{"formula": "Cu2MnO7Sr2Y", "sg": "Ima2", "xc": "r²SCAN+U shifted to the HSE06 gap", "zero-frequency electronic refractive index": 2.32, "optical dielectric constant": 5.37, "index of refraction n for 589 nm light": 2.71, "long-wavelength birefringence": 0.329, "birefringence Δn at 589 nm": 0.628, "E_onset (direct absorption, α = 1/μm) [eV]": 2.26}